Computed values

Task: estimate the r2SCAN result for a neutral Bi-on-Cu antisite in Cs5CuBi2 (R-3m) (32-atom cell) (remark: doubtful).
Answer: total spin magnetic moment of the cell 2 Bohr magnetons

Task: estimate the r2SCAN+rVV10 result for a neutral Nb-on-Fe antisite (Nb(Fe)) in cubic LiNbFeSn (F-43m, No. 216) (calculated in a cell of 32 atoms) (remark: doubtful: the moment doesn't fit the electron count, so bands are partly filled on this k-mesh).
Answer: total spin magnetic moment of the cell 2.413 Bohr magnetons and largest atomic spin magnetic moment 1.367 Bohr magnetons

Q: What does WC give for Co substituting for Mg (Co(Mg)) in trirutile MgBi₂O₆ (1 out of 4) (remark: doubtful: the moment doesn't fit the electron count, so bands are partly filled on this k-mesh)?
A: The total spin magnetic moment of the cell is 3.459 Bohr magnetons and the largest atomic spin magnetic moment is 2.633 Bohr magnetons.

Task: estimate the r2SCAN result for Fe substituting for Pt (Fe(Pt)) in hexagonal PtSn (1 out of 16) (remark: doubtful).
Answer: total spin magnetic moment of the cell 2.297 Bohr magnetons

Q: What does vdW-DF2 give for P substituting for S (P(S)) (next to 1 Ga, 1 Mg and 2 Sc) in orthorhombic MgScGaS₄ (Imma, No. 74) (1 out of 16)?
A: The total spin magnetic moment of the cell is 1.046 Bohr magnetons and the largest atomic spin magnetic moment is 0.322 Bohr magnetons.

Task: estimate the PBEsol result for Ir substituting for Ge in half-Heusler TiPtGe (F-43m) (1 in 8) (remark: doubtful: the moment doesn't fit the electron count, so bands are partly filled on this k-mesh).
Answer: total spin magnetic moment of the cell 0.557 Bohr magnetons and largest atomic spin magnetic moment 0.217 Bohr magnetons

Q: What does LDA give for Cu substituting for Zn (Cu(Zn)) (site 1 of 2) in trigonal CdZn₂Se₃ (P3m1, No. 156) (1 out of 8) (remark: doubtful: the moment doesn't fit the electron count, so bands are partly filled on this k-mesh)?
A: The total spin magnetic moment of the cell is 0.630 Bohr magnetons and the largest atomic spin magnetic moment is 0.172 Bohr magnetons.

Q: What does LDA give for Bi substituting for Si (Bi(Si)) in monoclinic Li₄Ca₂MgSi₂N₆ (C2/m, No. 12) (1 out of 4)?
A: The total spin magnetic moment of the cell is 0.999 Bohr magnetons and the largest atomic spin magnetic moment is 0.196 Bohr magnetons.

Q: What does r2SCAN give for a neutral Cr-on-Na antisite (Cr(Na)) in tetragonal sodium chromate (I-42m, No. 121) (calculated in a cell of 28 atoms)?
A: The total spin magnetic moment of the cell is 5 Bohr magnetons and the largest atomic spin magnetic moment is 2.695 Bohr magnetons.

Task: estimate the HSE06 result for N substituting for O (N(O)) (4-fold site) in monoclinic Ca₂ScMoO₆ (C2/m, No. 12) (16.7% N doping).
Answer: total spin magnetic moment of the cell 0.000 Bohr magnetons and largest atomic spin magnetic moment 0.000 Bohr magnetons

Q: What does PBEsol give for N substituting for O (N(O)) (site 2 of 3) in monoclinic SrVP₂O₈ (C2/m, No. 12) (1 out of 24)?
A: The total spin magnetic moment of the cell is 2 Bohr magnetons and the largest atomic spin magnetic moment is 0.631 Bohr magnetons.

Q: What does r2SCAN+D3(BJ) give for a neutral Hf vacancy defect (Vac(Hf)) in trigonal Hf₃S₅Te (P31m, No. 157) (calculated in a cell of 54 atoms) (remark: doubtful: the cell, or its vacuum, may be too small for this result)?
A: The total spin magnetic moment of the cell is 1.901 Bohr magnetons and the largest atomic spin magnetic moment is 0.744 Bohr magnetons.

Q: What does MGGAC give for Cl substituting for S (Cl(S)) (site 3 of 7) in triclinic P₂S₇ (P-1, No. 2) (1 out of 28)?
A: The total spin magnetic moment of the cell is 1 Bohr magnetons and the largest atomic spin magnetic moment is 0.426 Bohr magnetons.

Task: estimate the rev-vdW-DF2 result for Pb substituting for S (Pb(S)) in β-gallium(II) sulfide (P6₃/mmc, No. 194) (1 out of 16) (remark: doubtful: the moment doesn't fit the electron count, so bands are partly filled on this k-mesh).
Answer: total spin magnetic moment of the cell 0.625 Bohr magnetons and largest atomic spin magnetic moment 0.113 Bohr magnetons

Q: What does PBEsol give for Pb substituting for In (Pb(In)) (6-fold site) in monoclinic ordered In₀.₅Ga₀.₅S₀.₇₅Te₀.₂₅ (Pm, No. 6) (1 out of 8) (remark: doubtful: it relaxed to a cell whose proportions differ from the given one's by over 8%)?
A: The total spin magnetic moment of the cell is 0.445 Bohr magnetons and the largest atomic spin magnetic moment is 0.059 Bohr magnetons.

Q: What does HSE06 give for Cl substituting for O in Ba2DyNbO6 (Fm-3m) (16.7% Cl)?
A: The total spin magnetic moment of the cell is 4 Bohr magnetons and the largest atomic spin magnetic moment is 4.861 Bohr magnetons.

Q: What does r2SCAN+rVV10 give for a neutral Ga vacancy defect (Vac(Ga)) in tetragonal ordered In₀.₂₅Ga₀.₅Al₀.₂₅Sb (P-4m2, No. 115) (calculated in a cell of 32 atoms) (remark: doubtful)?
A: The total spin magnetic moment of the cell is 0.247 Bohr magnetons and the largest atomic spin magnetic moment is 0.024 Bohr magnetons.

Q: What does r2SCAN give for a neutral O self-interstitial (Oᵢ) in orthorhombic nickel sulfate (Cmcm, No. 63) (calculated in a cell of 48 atoms) (remark: not the ground state)?
A: The total spin magnetic moment of the cell is 16 Bohr magnetons and the largest atomic spin magnetic moment is 1.728 Bohr magnetons.

Q: What does HLE16 give for P substituting for O (P(O)) (site 7 of 8) in monoclinic AgNb₃O₈ (Cm, No. 8) (1 out of 24)?
A: The total spin magnetic moment of the cell is 0.998 Bohr magnetons and the largest atomic spin magnetic moment is 0.326 Bohr magnetons.

Q: What does r2SCAN+rVV10 give for Mn substituting for Pb (Mn(Pb)) in pyrite-type lead dioxide (Pa-3, No. 205) (1 out of 8)?
A: The total spin magnetic moment of the cell is 3.002 Bohr magnetons and the largest atomic spin magnetic moment is 2.730 Bohr magnetons.

Task: estimate the mTASK result for Ag substituting for Sr (Ag(Sr)) in orthorhombic SrCa₂WN₄ (Pmn2₁, No. 31) (1 out of 4).
Answer: total spin magnetic moment of the cell 1 Bohr magnetons and largest atomic spin magnetic moment 0.254 Bohr magnetons

Q: What does HSE06 give for Fe substituting for Hf (Fe(Hf)) in 1T-hafnium ditelluride (P-3m1, No. 164) (1 out of 9)?
A: The total spin magnetic moment of the cell is 5.13 Bohr magnetons and the largest atomic spin magnetic moment is 3.728 Bohr magnetons.

Task: estimate the TM result for Te substituting for V in Sr3V2O8 (R-3m) (1 in 4) (remark: doubtful).
Answer: total spin magnetic moment of the cell 0.440 Bohr magnetons and largest atomic spin magnetic moment 0.087 Bohr magnetons

Q: What does PBEsol give for Ir substituting for Mg (Ir(Mg)) in CaIrO3-type magnesium metagermanate (1 out of 6)?
A: The total spin magnetic moment of the cell is 0.958 Bohr magnetons and the largest atomic spin magnetic moment is 0.634 Bohr magnetons.